Simulation summary

lone Ag adatom on a coherently strained 2 ML Ag overlayer on W(110) by r2SCAN+rVV10 (remark: the added element's arrangement is assumed) => nearest-neighbor Ag distance at the lowest-energy site 2.73 Å, height above the topmost atom of the clean surface at the most stable adsorption site 2.01 Å, Bader charge in the ground-state adsorption site -0.02 e, magnitude of the Hirshfeld atomic spin population N↑ − N↓ of the adatom at the minimum-energy site 0.00 μB
Kr–Hf pair (neutral atoms, isolated), lowest state found, impact parameter b = 0, vs. Ecm by scalar-relativistic CCSD(T) (remark: not checked against measurements; lacks spin-orbit coupling, which matters here) => apsis of the collision at 1 eV 2.495 Å, apsis of the collision at 3 eV 2.155 Å, apsis of the collision at 10 eV 1.816 Å, apsis of the collision at 30 eV 1.508 Å, apsis of the collision at 100 eV 1.190 Å